{"formula": "diamond cubic Si", "sg": "Fd-3m, No. 227", "case": "B–Ga defect pair (B_Si–Ga_Si), μ_tot(q = -1) = 1 μB, μ_tot(q = -2) = 0 μB", "xc": "HSE", "remark": "the pair isn't bound at some charges", "double acceptor level (-1/-2) above Ev [eV]": 0.42, "double acceptor level (-1/-2) below Ec [eV]": 0.72}
{"formula": "decomposition of AlH(CH₃)₂* to AlH(CH₃)* + CH₃* on Al-terminated RuAl(100) with an overlayer of 14.9 Al atoms nm⁻²", "case": "periodic surface cell of 1.07 square nanometres", "xc": "rev-vdW-DF2", "remark": "this method missed its lab check on clean surfaces' barriers; the barrier may be too high, as the path starts above the reactants' lowest state; the layer is metastable; further bonds break past the saddle", "Ea from the adsorbed reactant [eV]": 0.48, "activation energy of the reverse reaction from the separately adsorbed products [eV]": 0.57, "Ea,app (from the gas-phase reactant) [eV]": -0.98, "transition-state energy relative to that on the clean surface, both referenced to the gas phase [eV]": 0.34}
{"formula": "Si atom replacing Mo at the coincident-lattice interface between tetragonal MoSi₂(110) and the (001) face of TiN", "case": "antisite areal density 1/1.06 nm⁻², 6:12 coincidence-site supercell, twisted by 1.7°, with 2.7% and -3.8% strain on TiN", "xc": "GGA-PBEsol", "remark": "not checked against measurements; an idealized interface, with no sites tried inside the TiN", "min E_seg vs. substitutional solute in bulk MoSi₂ (E_seg < 0: segregation favored) [eV]": -3.09}
{"formula": "hydroxylated (-111) facet of m-HfO₂ bearing 2.3 terminal and 2.3 bridging OH groups plus 2.3 adsorbed H₂O per nm²", "case": "C atom (in C5H7O2; bonded to 3 H and C; C-C 1.50 Å) of reacted acetylacetone (enol) (split into C5H7O2 (on Hf) and H (on O)), surface coverage 0.76 nm⁻²", "xc": "HSE06 ΔSCF on r²SCAN+rVV10 geometries", "remark": "not checked against measurements; other products may be lower", "ΔBE(C 1s) vs. C bonded to 3 H and C in Hacac(g) (heavy neighbor at 1.49 Å) [eV]": -0.83}
{"formula": "polar orthorhombic (Pca21) Hf0.5Zr0.5O2 with Be on 3.12% of the cation sites and compensating vacancies on 1.56% of the O sites", "case": "(001) film at 0% biaxial strain, one quasi-random Zr16Hf15BeO63 cell, lowest unconstrained path found for polarization reversal in 32 formula units", "xc": "r²SCAN+rVV10", "remark": "not checked against measurements", "barrier height for polarization switching [meV per formula unit]": 29.1}
{"formula": "the gas-phase protolysis Hf(OH)Cl3 + H2O → Hf(OH)2Cl2 + HCl", "xc": "transition-state theory with Eckart tunneling on ωB97M-V//ωB97X-D3(BJ)", "remark": "this method missed its lab check on rates", "log10 of the high-pressure-limit rate constant (cm³ molecule⁻¹ s⁻¹) at 100 °C": -15.5, "log10 of the high-pressure-limit rate constant (cm³ molecule⁻¹ s⁻¹) at 200 °C": -14.9, "log10 of the high-pressure-limit rate constant (cm³ molecule⁻¹ s⁻¹) at 300 °C": -14.5, "log10 of the high-pressure-limit rate constant (cm³ molecule⁻¹ s⁻¹) at 400 °C": -14.2}
{"formula": "a-GaZnO (Ga:Zn = 1:1)", "case": "O atom (bonded to 2 Ga and 1 Zn at 1.83 to 1.92 Å), undefected host, quenched structure no. 7", "xc": "r²SCAN", "remark": "such values missed their lab check; a learned potential made the glass; the sign means little, as η is near 1", "¹⁷O quadrupolar coupling constant C_Q [MHz]": 4.22, "ηQ": 0.97}
{"formula": "Si–O bond-breaking reaction of water with SiF₃-OSiH₃ (a cluster mimicking SiO₂) promoted by H₂PO₄⁻(aq)", "case": "3 additional explicit H₂O, etchant at 1 mol L⁻¹, associative reaction path", "xc": "B3LYP-D4/C-PCM", "remark": "this method missed its lab check; another of the molecules may react from a side branch more easily", "rise in G at 25 °C evaluated between the same two points as the ωB97M-V barrier [kJ/mol]": 46.7}
{"formula": "α-cristobalite SiO₂(101) at a hydroxyl coverage of 4.9 nm⁻² (one OH per silanol Si)", "case": "reaction O-SiMeCl2* + NH3 → O-SiMeCl(NH2)* + HCl (co-reactant's ligand exchange; following O-H* + SiMeCl3 → O-SiMeCl2* + HCl; the grafted Si is bonded to one O of the surface), computational cell spanning 1.63 nm^2", "xc": "rev-vdW-DF2//r²SCAN+rVV10", "remark": "r2SCAN+rVV10 missed its lab check on barriers", "activation energy from the adsorbed state [eV]": 0.70, "relative energy of the TS (separated reactants = 0) [eV]": -0.04, "reverse reaction barrier, measured from an intermediate [eV]": 0.44, "overall energy barrier including desorption (largest rise from any state to a subsequent one) [eV]": 0.88}
{"formula": "a single Ir adatom on Au(111) under 3% of biaxial tension", "xc": "transition-state theory on PBEsol with r²SCAN+rVV10's prefactor", "remark": "not checked against measurements; the adatom is metastable, as it's lower once it enters or rearranges the surface; functionals disagree on its spin", "k_hop per path along the easiest direction (T = 25 °C) [s⁻¹]": 1.6e+09, "k_hop per path along the easiest direction (T = 100 °C) [s⁻¹]": 7.2e+09, "k_hop per path along the easiest direction (T = 250 °C) [s⁻¹]": 4e+10, "k_hop per path along the easiest direction (T = 400 °C) [s⁻¹]": 1.1e+11}
{"formula": "amorphous mixed oxide of indium, gallium and zinc in the atomic proportions 4:1:1", "case": "hydroxyl's O at interstitial H (charge +1)", "xc": "LAK with a full core hole on r²SCAN geometries", "remark": "such values missed their lab check; a learned potential made the glass; some sites aren't minima in HSE06; some sites include a lasting rearrangement of the glass", "O K-edge XAS center-of-mass shift vs. the same atom with no defect (avg. of 30 sites) [eV]": 1.03, "lowest value over 30 sites of the oxygen K-edge X-ray absorption centroid shift, referenced to the same atom without the defect [eV]": 0.67, "defect-induced shift of the O K-edge XAS centroid for the same atom (highest of 30 sites) [eV]": 1.36, "standard deviation (1σ) of the O K-edge absorption centroid shift over 30 sites [eV]": 0.20, "site-matched ΔEc of the O K edge relative to the pristine host, averaged over 4 sites bonded to 2 In [eV]": 1.06, "O K-edge XAS center-of-mass shift vs. the same atom with no defect (avg. of the 4 sites with 2 O–In and 1 O–Ga bonds) [eV]": 1.09}
{"formula": "the reaction Ni(CH3N(CH2)CH2CH(CH3)O)* → Ni* + CH3N(CH2)CH2CH(CH3)O* on Ni(111)", "xc": "optB88-vdW//rev-vdW-DF2", "remark": "the same calculation in rev-vdW-DF2 missed its lab check; DFT didn't follow the whole path", "Ea from the adsorbed reactant [eV]": 0.71}
{"formula": "SiHF₃* on Pt(111)", "xc": "rev-vdW-DF2", "remark": "this method missed its lab check on binding energies; some starts fell apart, so it may be short-lived", "harmonic Gibbs free energy of adsorption at 10 Pa and 200 °C [eV]": 0.88, "harmonic Gibbs free energy of adsorption at 10 Pa and 300 °C [eV]": 1.09, "harmonic Gibbs free energy of adsorption at 10 Pa and 400 °C [eV]": 1.30}
{"formula": "a-InGaO (In:Ga = 1:1)", "case": "O atom (bonded to 2 In and 2 Ga at 1.87 to 2.33 Å), undefected host, quenched structure no. 7", "xc": "r²SCAN", "remark": "such values missed their lab check; a learned potential made the glass", "¹⁷O quadrupolar coupling constant C_Q [MHz]": 3.62, "ηQ": 0.89}
{"formula": "clean Ti(0001) single-crystal surface", "case": "ordered monolayer of the amine C10H6F17N (R-NH2 → RNH2*, R = 1H,1H,2H,2H-perfluorodecyl), grafting density 3.37 molecules/nm², 1 per simulation cell", "xc": "optB88-vdW on rev-vdW-DF2 geometries", "remark": "not checked against measurements; r2SCAN+rVV10's magnetism here may be an artefact; without spin, though the layer may be magnetic", "per-molecule reaction energy ΔEr (from the uncoated surface and gaseous reactant, ΔEr < 0 favorable) [eV]": -2.29}
{"formula": "reaction I2* → 2 I* on Si-terminated MnP-type RhSi(011) (axes b < a < c) precovered with 8.8 Cl per nm²", "case": "periodic surface cell of 1.58 square nanometres", "xc": "RPBE//rev-vdW-DF2", "remark": "not checked against measurements", "reaction energy for separately adsorbed reactants and products [eV]": -0.61}
{"formula": "the aqueous cleavage of the Si-N bond of Si(NH2)2-NH in the ring Si(NH2)2NH(SiH2NH)3 (a cluster model of silicon nitride) by acid hydrolysis with H3O⁺", "case": "3 further explicit waters, etchant at 1 mol/L, associative path", "xc": "ωB97M-V/C-PCM//B3LYP-D4", "remark": "this method missed its lab check", "Gibbs free energy change for forming the third intermediate (adduct) from the isolated reactants at 25 °C [kJ/mol]": -43.5, "ΔG(INT4) vs. separated reactants (adduct, 25 °C) [kJ/mol]": -44.0, "G_rel of the 4th TS (Si–N bond-breaking step, 25 °C, separated reactants as reference) [kJ/mol]": -34.0, "Gibbs free energy of the product complex relative to the separated reactants at 25 °C [kJ/mol]": -107.8}
{"formula": "Si₂N₂O", "sg": "Cmc2₁, No. 36", "case": "Ni incorporated on the Si sublattice, charge state +1, total spin 5/2, approximate point group C1", "xc": "HSE", "net spin magnetization summed over all N sites [electrons]": 2.58, "net spin magnetization summed over all Ni sites [electrons]": 1.98, "net spin magnetization summed over all O sites [electrons]": 0.39, "net spin magnetization summed over all Si sites [electrons]": 0.06}
{"formula": "ZrB₂", "sg": "P6/mmm, No. 191", "case": "interstitial Ga atom", "xc": "r²SCAN", "remark": "not checked against measurements; may not be converged with the cell's size; it pushes an atom of B off its site", "solution energy of Ga relative to bulk Ga [eV]": 7.86}
{"formula": "Ge(100)-p(2×2) (clean, buckled dimers)", "case": "Cl atom (bonded to Ti; one of 3 alike) of intact adsorbed TiCl4, surface coverage 0.78 nm⁻²", "xc": "PBEsol ΔSCF on r²SCAN+rVV10 geometries", "remark": "not checked against measurements", "Cl 2p3/2 XPS chemical shift referenced to the Cl atom bonded to Ti in the free TiCl₄ molecule [eV]": -2.94}
{"formula": "oxygen vacancy (V_O) in the vicinity of the β-Ga₂O₃(-201)/amorphous SiO₂ interface", "case": "β-Ga₂O₃ side of interface 2, 3.0 Å deep, site bound to 4 Ga atoms", "xc": "HSE", "remark": "one site in one model; a metastable level; this method missed its lab check; includes rebonding", "vertical level above valence band of β-Ga2O3 (charge +1 to 0) [eV]": 4.45, "E_relax after vertical transition (+1 → 0) [eV]": 1.77, "vertical level above valence band of β-Ga2O3 (charge 0 to +1) [eV]": 1.22, "E_relax after vertical transition (0 → +1) [eV]": 1.45, "total mass-weighted displacement, +1/0 [amu^½ Å]": 12.3}
{"formula": "wurtzite AlN", "case": "Sb incorporated on the N sublattice, μ_tot(q = +1) = 1 μB, μ_tot(q = 0) = 0 μB", "xc": "HSE", "remark": "the carrier changes its orbital on the way; such barriers missed their lab check, and real ones can be far lower", "Marcus barrier for hole capture in charge state 0 [eV]": 0.51}
{"formula": "amorphous mixed oxide of indium, gallium and zinc in the atomic proportions 1:2:1", "case": "In atom (bonded to 5 O; 3.73 Å from the defect) at an O vacancy holding two H (charge +2; as one H on metal and a hydroxyl; the missing O was bonded to 2 In, 1 Ga and 1 Zn; nearest metals Zn at 2.0 Å, In at 2.2 Å, In at 2.3 Å, Ga at 2.5 Å and In at 3.4 Å)", "xc": "r²SCAN", "remark": "not checked against measurements; a learned potential made the glass; without the cell's charged background, about 0.2 eV higher per unit of positive charge; with the core hole its sign may differ", "ΔEB(In 1s, initial state) with respect to the pristine-film In average [eV]": 0.39, "ΔEB(In 1s, initial state) with respect to the same site in the defect-free cell [eV]": -0.05}
{"formula": "amorphous InGaZnO4", "case": "H atom (neighbours Zn at 1.78 Å (which has 3 O), In at 1.92 Å (5 O); nearest O at 2.59 and 2.71 Å) at an O vacancy holding one H (charge 0; as H on metal; the missing O was bonded to 1 In, 1 Ga and 2 Zn; nearest metals Ga at 2.0 Å, Zn at 2.2 Å, In at 2.3 Å, Zn at 2.4 Å and In at 3.5 Å)", "xc": "HSE06 on r²SCAN geometries", "remark": "not checked against measurements; a learned potential made the glass; it may ionize in a larger cell; this form is never the stable one in HSE06", "¹H isotropic hyperfine coupling constant [MHz]": 57.5, "smallest-magnitude principal value of the ¹H hyperfine tensor [MHz]": 52.4, "principal value of A(¹H) with the second-largest magnitude [MHz]": 53.1, "largest-magnitude principal value of the ¹H hyperfine tensor [MHz]": 67.0}
{"formula": "a-GaZnO (Ga:Zn = 1:5)", "case": "Zn atom (bonded to 5 O; 3.84 Å from the defect) at an O vacancy (charge +2; the missing O was bonded to 1 Ga and 3 Zn; nearest metals Zn at 1.8 Å, Zn at 2.1 Å, Zn at 2.3 Å, Ga at 2.5 Å and Zn at 3.2 Å)", "xc": "r²SCAN", "remark": "such values missed their lab check; a learned potential made the glass", "zinc-67 quadrupolar coupling C_Q [MHz]": 12.0, "ηQ": 0.74}
{"formula": "dissociation of adsorbed SiH₄ into adsorbed SiH₃ and adsorbed H on the Si-terminated (011) surface of PtSi (b < a < c setting) precovered with 15.8 Si per nm²", "case": "periodic surface cell of 1.58 square nanometres", "xc": "harmonic transition-state theory on r²SCAN+rVV10//rev-vdW-DF2", "remark": "the same calculation in rev-vdW-DF2 missed its lab check on clean surfaces' barriers; the surface itself rearranges; the layer rearranges into a lower form than its reference; an adsorbed state may be short-lived; the search may have missed a lower arrangement of the layer", "lg(k_rev/s⁻¹) at 300 °C, site-normalised, unit coverages": -2.4}
{"formula": "a-InGaO (In:Ga = 1:5)", "case": "O atom (bonded to 1 In and 2 Ga at 1.81 to 2.44 Å), undefected host, quenched structure no. 5", "xc": "r²SCAN", "remark": "such values missed their lab check; a learned potential made the glass", "¹⁷O quadrupolar coupling constant C_Q [MHz]": 6.70, "ηQ": 0.50}
{"formula": "shorted KNbO₃ FeCAP (P4mm phase, (001) orientation) with NbO₂-terminated SrNbO₃(001) on both sides", "case": "17 cation planes thick, ending in KO, cubic perovskite SrNbO3 strained to fit the film, started as one domain, polarity named as it started", "xc": "r²SCAN+rVV10", "remark": "not checked against measurements; the film split into two opposed domains, so its polarization and field are only means; sensitive to the k-mesh; carriers spilled into the film in r2SCAN+rVV10, so barriers and fields reflect a pinned band edge, not the interface; rough, as the potential in the film isn't linear", "Ez in the film (+z along the out-of-plane polarization) [MV/cm]": 0.0}
{"formula": "gaseous Sb(NMe2)2", "case": "name: bis(dimethylamido)antimony", "xc": "binary-encounter-Bethe (BEB) theory on Hartree-Fock orbitals with an ωB97M-V threshold", "remark": "this method missed its lab check", "peak value of the total electron ionisation cross-section Q_ion [Å²]": 20.1}
{"formula": "adsorbed cyclo[C(CH₂)CHCHCHCH] on Si-terminated ZrSi₂(021) (lattice setting c < a < b)", "xc": "detailed balance with unit sticking on optB88-vdW//rev-vdW-DF2", "remark": "the same calculation in rev-vdW-DF2 missed its lab check on binding energies", "log10(k_des/s⁻¹) at 200 °C": -5.7, "log10(k_des/s⁻¹) at 300 °C": -1.6, "log10(k_des/s⁻¹) at 400 °C": 1.3}
{"formula": "reaction Al(CH3CH(CH2)CH3)(MeCp)* → Al(CH3CH(CH2)CH3)* + (MeCp)* on Al/Sc-terminated Al3Sc(111)", "xc": "rev-vdW-DF2", "remark": "this method missed its lab check; no saddle, as the path falls straight to the products", "energy of the highest point on the proposed path relative to the adsorbed reactant [eV]": 0.11}
{"formula": "zinc blende Si₀.₅Ge₀.₅", "case": "B–vacancy defect pair (B_Si–V_Si), atomically ordered alloy, net magnetization 1 μB/cell (q = 0), 2 μB/cell (q = -1)", "xc": "HSE", "remark": "the spin is unsure; from an extrapolated curve; such barriers missed their lab check, and real ones can be far lower", "Eb,n (classical, CC diagram, q = 0 before capture) [eV]": 0.50}